Y5Mg4Al in P4/mmm
functional: r²SCAN
principal EFG component V_zz at the Al site: -1.07 ×10²¹ V/m²
η of the EFG at Al: 0.00
magnitude of e²qQ/h at the Al site: 3.80 MHz
highest zero-field quadrupole resonance frequency of the Al nuclei: 1.14 MHz

LiCeUSe4 in Imma
functional: r2SCAN+rVV10
average partial charge on lithium by Bader partitioning: 0.90 e
average partial charge on cerium by Bader partitioning: 1.82 e
average partial charge on uranium by Bader partitioning: 2.00 e
average partial charge on selenium by Bader partitioning: -1.18 e

MgPd14In in P4/mmm
functional: r²SCAN
real part of the dielectric function at 633 nm: -13
imaginary permittivity ε″ at 633 nm: 19

Fe2NiPt3 in P4/mmm
functional: r²SCAN
mass density: 15.3 g/cc

LaRhPdSn in P-3m1
functional: r²SCAN
C_abs/V of a small sphere in water (400–700 nm): 22 μm²/μm³
C_abs/V of a small sphere in water (700–1350 nm): 7.4 μm²/μm³

LaCoNiH6 in P-6m2
functional: r²SCAN
m(Co): 1.01 μ_B
m(Ni): 0.10 μ_B

Sc3NiPd2 in P-3m1
functional: r²SCAN
NN Sc–Pd separation: 2.75 Å
NN Sc–Ni separation: 2.76 Å

LiLa2CuO2S2 in P-4m2
functional: r²SCAN
NN La–O separation: 2.36 Å
NN Cu–S separation: 2.41 Å
NN Li–S separation: 2.41 Å

CuMoF6 in P-1
functional: r2SCAN+U
volume magnetization μ_0M: 0.11 T

Mg2NiRhGe2 in Ibam
functional: r²SCAN
NN Ni–Ge separation: 2.42 Å
NN Rh–Ge separation: 2.50 Å
NN Mg–Ge separation: 2.76 Å

BiCdS2Br in C2/m
functional: HSE
theoretical direct band gap: 2.58 eV
theoretical band gap with SOC: 2.16 eV
theoretical direct band gap with SOC: 2.16 eV

K3SmDy2S6 in C2/m
functional: r2SCAN+rVV10
E_form: -2.19 eV atom⁻¹